Calculated properties

| Crystal | Symmetry | System | lab value | Theory | Remark | Result |
|---|---|---|---|---|---|---|
| LiAgTa2O6 | R3 | neutral Ta vacancy (site 2 of 2), 40-atom cell | - | GGA-PBEsol | - | average outward displacement of the defect's nearest neighbors 0.137 Å; largest displacement of a host atom 1.176 Å |
| zinc-blende gallium mononitride | F-43m, no. 216 | - | band gap = 3.3 eV (cubic) | HSE06 | - | calculated band gap 3.1 eV |
| Pt4 Y3 | R-3, no. 148 | Ag-on-Pt substitution (Ag_Pt) (site 1 of 3), 1 in 16 | - | GGA-PBEsol | - | substitution energy E_sub 1.6 eV |
| yttrium nickel borocarbide | I4/mmm, no. 139 | (100)-oriented surface, 7.0 Å film | - | GGA-PBEsol | - | vacuum work function 4.2 eV |
| Hf1 O4 W1 | P21, no. 4 | neutral O-site vacancy (V_O) (site 4 of 4), 24-atom cell | - | LDA | - | calculated HOMO-LUMO energy gap ΔEHL 0.064 eV |
| Bi1 Sb3 Se3 Te3 | Cm, no. 8 | neutral Sb-site vacancy (V_Sb) (site 1 of 3), 30-atom cell | - | PBE+D3(BJ) | - | average outward displacement of the defect's nearest neighbors -0.024 Å; largest displacement of a host atom 0.123 Å |
| NaCl-type hafnium(IV) carbide | - | Zr-on-Hf substitution (Zr_Hf), 1 in 16 | - | GGA-PBE | doubtful | average DOS within approximately ±0.4 eV of the Fermi level 0.141 states/eV per atom |
| ordered Ga0.5Al0.5N | P4/mmm, no. 123 | (110)-oriented surface, 16.6 Å film | - | HSE06@PBE | - | electron affinity (EA) 3.1 eV |
| Al1 B1 N2 | Amm2, no. 38 | - | - | GW (G0W0@PBE) | - | calculated band gap 4.5 eV |
| Zr2CN | P-3m1 | P substituting for C (site 2 of 2), 1 in 9 | - | LAK | doubtful: it includes the strain energy of another functional's geometry | substitution energy E_sub 0.5 eV |
| Al1 Ga2 In3 S3 Se3 | - | nanosheet | - | LAK | doubtful | E_vac − E_VBM 6.0 eV |
| ordered Ge0.5Si0.5O2 | P21, no. 4 | Ga-on-Si substitution (Ga_Si), 1 in 4 | - | PBE+D3(BJ) | - | total spin magnetic moment of the cell 1 Bohr magnetons; largest single-site spin moment (m_max) 0.126 Bohr magnetons |
| w-boron nitride | P63mc, no. 186 | (11-20)-oriented surface, 5.1 Å film | - | GGA-PBEsol | - | surface formation energy 2.5 J m-2 |
| Ca1 Ga3 Si1 | I4mm, no. 107 | (100)-oriented surface, 4.5 Å film | - | GGA-PBE | - | surface formation energy 0.6 J m-2 |
| beta-trisilicon tetranitride | - | - | Si3N4 (amorphous): band gap = 5.0 eV (298 K) | revPBE+D3(BJ) | - | calculated widest gap in the density of states around EF 4.381 eV; calculated HOMO-LUMO energy gap ΔEHL 4.381 eV |
| Cd1 Li3 | Fm-3m, no. 225 | (110)-oriented surface, 9.3 Å film | - | LDA | - | average DOS within approximately ±0.2 eV of the Fermi level 0.559 states/eV per atom |
| ordered W0.5Mo0.5O3 | Cmm2, no. 35 | - | - | GGA-PBE | - | calculated band gap 1.0 eV |
| ordered Zr0.5Ti0.5Si | P21/m, no. 11 | neutral Zr-site vacancy (V_Zr), 32-atom cell, from the pure elements | - | LDA | doubtful: it includes the strain energy of another functional's geometry | ΔEf 4.2 eV |
| Cl1 F1 Li2 | P4/mmm, no. 123 | - | - | HSE06@PBE | - | calculated band gap 7.9 eV |
| Co2 Pd1 | P-3m1, no. 164 | (11-20)-oriented surface, 5.1 Å film | - | LDA | - | surface formation energy 2.5 J m-2 |
| L10 MnGa | P4/mmm, no. 123 | (110)-oriented surface, 7.7 Å film | - | GGA-PBE | - | calculated band gap 0.0 eV |
| O6 Te1 W1 | R-3, no. 148 | (10-10)-oriented surface, 4.4 Å film | - | GGA-PBE | - | E_vac − E_VBM 8.6 eV |
| B1 Be2 F2 K1 O3 | R32, no. 155 | neutral Be-site vacancy (V_Be), 36-atom cell | - | GGA-PBE | - | total spin magnetic moment of the cell 2 Bohr magnetons; largest single-site spin moment (m_max) 0.333 Bohr magnetons |
| Ag2Ga2Se3S | C2 | - | - | LDA | - | ΔH_mix relative to AgGaS2 (I-42d) and AgGaSe2 (I-42d) 2.166 meV/atom |